According to HSE, YbHg2P2 in P-3m1, #164 has an atomic volume of 23 Å^3/atom.
According to HSE, In2TeSe in Fmmm, #69 (under biaxial strain of -0.75% in the (010) plane) has an atomic volume of 31 Å^3/atom.